First-principles data

formula & system & method & remark & result \\
\hline
bare Mo(110) & reaction Mo(PhEt)2 → Mo(PhEt)* + PhEt* (Mo(PhEt)2 = bis(ethylbenzene)molybdenum), 1.12 nm² cell & rev-vdW-DF2//r2SCAN+rVV10 & not checked against measurements; a structure isn't fully relaxed & reaction energy (from the separated reactants to the adsorbed products) -4.61 eV \\
the reaction Si(CH3)2(OH)* → Si(CH3)(OH)* + CH3* on Ru(0001) & - & r2SCAN+rVV10//rev-vdW-DF2 & not checked against measurements & reaction energy (each species adsorbed separately) -0.43 eV \\
reduced-density amorphous SiO₂ & reaction Si-O + H2O → Si-OH + H-O of one molecule with one Si-O bond, attack on the Si of an SiO4 unit at one 1.63 Å bond chosen for a low saddle point, leaving O shared by 2 Si with a bridging angle of 125° & r2SCAN on r2SCAN+rVV10 geometries & the same calculation in r2SCAN+rVV10 missed its lab check on reaction energies; the glass is a bond-switching model & reaction energy (from the free gas and the empty glass, negative if favourable) -0.17 eV \\